Calculated properties

formula	case	method	strain energy [meV per atom]	mean in-plane stress (negative in compression) [GPa]
NiAs-type MnSb	-2% isotropic strain within the (0001) plane	SevenNet-0 (machine-learned potential)	5.439	-2.270